Simulation summary

crystal; symmetry; case; method; average F–In bond length (3 bonds of the defect F, 80-site supercell, single k-point) [angstrom]; total spin moment m_spin [μB]
bixbyite In₂O₃; Ia3̄, #206; fluorine at an interstitial site, C3 geometry, q = -1; r²SCAN; 2.219; 0